Calculated properties

Task: estimate the HSE result for monoclinic O8PbSn3 (space group P2).
Answer: theoretical bandgap energy 2.25 eV

Q: What does r²SCAN give for the (311) surface of AgSi2P3 (space group Cmc21) (remark: may be polar)?
A: The specific surface energy is 0.62 J/m².

Q: What does r2SCAN+rVV10 give for monoclinic AlNaSn5 (space group P21)?
A: The net magnetic moment μ is 0.00 Bohr magnetons per atom.

Q: What does Meep, on r2SCAN+rVV10 with the gap of HSE06 give for orthorhombic Bi3CdLi3Mg2 (space group Imm2)?
A: The wire-grid PER at 365 nm is 47.9 dB and the WGP transmittance at 365 nm is 57 %.

Task: estimate the r2SCAN+rVV10 result for orthorhombic O13P2W3 (space group Amm2).
Answer: spin polarization of the current (negative for minority spin) 0.00 %, root mean square Fermi velocity 5.23 10⁵ m/s, ħω_p (minimum over directions) 0.47 eV, ρλ product 40.5 10⁻¹⁶ Ω m², ρ0λ along the optimal transport axis 14.6 10⁻¹⁶ Ω m² and ρλ figure of merit along the least favorable axis 364.9 10⁻¹⁶ Ω m²

Q: What does r²SCAN give for rhombohedral CN4Ti4V (space group R3m)?
A: The density ρ is 5.47 g/cm^3, the cohesive energy is 6.66 eV atom⁻¹ and the Fermi-level density of states is 0.419 per eV per atom.

Q: What does r2SCANh give for orthorhombic Al3As5In2 (space group Cmc21)?
A: The net magnetic moment μ is 0.00 Bohr magnetons per atom.

Q: What does r2SCAN+D4 give for trigonal CCl2Zr2 (space group P-3m1)?
A: The density ρ is 4.75 g/cm^3, the formation energy with respect to competing phases is -123 meV atom⁻¹ and the Fermi-level density of states is 0.28 per eV per atom.

Task: estimate the r2SCAN+U result for tetragonal O6Pt2V (space group P42/mnm).
Answer: density ρ 9.43 g/cm^3 and formation energy with respect to competing phases -16 meV atom⁻¹

Task: estimate the r2SCAN with independent particles and HSE06's gap, where absorption reaches 1 per μm result for orthorhombic GaLiMo2O8W (space group Cmc21) (gap: HSE06, wavelength: 633, thickness: 500).
Answer: photon energy at which the absorption coefficient reaches 1 μm⁻¹ 2.62 eV

Q: What does r2SCAN+rVV10 give for monoclinic Sc2Se4Sr (space group P2/m)?
A: The B0 is 50 GPa.

Task: estimate the r2SCAN+rVV10 result for rhombohedral AsTe3 (space group R-3m).
Answer: mean atomic volume 28.4 A^3/atom